Computed values

| crystal | system | theory | remark | result |
|---|---|---|---|---|
| amorphous InGaZnO4 | O atom (neighbours Ga at 1.89 Å (which has 4 O), In at 2.12 Å (6 O), Zn at 2.17 Å (4 O), In at 2.19 Å (5 O); 2.78 Å from the defect) at an O vacancy (charge 0; the missing O was bonded to 1 In, 1 Ga and 2 Zn; nearest metals In at 1.7 Å, Zn at 1.9 Å, Zn at 2.1 Å, Ga at 2.6 Å and In at 3.3 Å) | HSE06 on r2SCAN geometries | such values missed their lab check; a learned potential made the glass | quadrupole coupling C_Q of ¹⁷O -2.87 MHz; field-gradient asymmetry η 0.22 |
| a-InGaZnO (In:Ga:Zn = 3:1:1) | O atom (bonded to 2 In, 1 Ga and 1 Zn; 2.94 Å from the defect) at an O vacancy holding one H (charge +1; as H on metal; the missing O was bonded to 2 In and 2 Zn; nearest metals Zn at 1.8 Å, In at 2.2 Å, Zn at 2.6 Å, In at 3.1 Å and Ga at 3.1 Å) | LAK on r2SCAN geometries | such values missed their lab check; a learned potential made the glass | quadrupole coupling C_Q of ¹⁷O 1.60 MHz |